Simulation summary

compound; system; functional; bonded O–Ir distance [Å]; surface–adsorbate O–Zr bond length [Å]
Ir(111)-(2×2) with 0.25 ML of O in fcc sites; "surface O atom (bonded to 3 Ir, and to Zr of the adsorbate; 0.1 Å above the adsorbate-free surface's top heavy atom) beside intact adsorbed ZrCl4, adsorbed at an areal density of 0.98/nm²"; r2SCAN+rVV10; 2.12; 2.16